## transition state of the gas-phase oxidative addition Ir(hfac)(CO) + NH3 → IrH(hfac)(NH2)(CO), singlet path; hfac: hexafluoroacetylacetonate
ωB97X-D3(BJ) results
N-H distance (breaking bond): 1.55 Å
N-H Mayer bond order (breaking bond): 0.33
Ir-N distance (forming bond): 2.03 Å
Ir-N Mayer bond order (forming bond): 0.81
Ir-H distance (forming bond): 1.59 Å
Ir-H Mayer bond order (forming bond): 0.72

## gaseous NH2CH2CH2NH2
PBE0-D3(BJ) results
N-H distance: 1.01 Å
shortest C-N distance: 1.450 Å
longest C-N distance: 1.46 Å
shortest C-H distance: 1.090 Å
longest C-H distance: 1.10 Å
C-C distance: 1.51 Å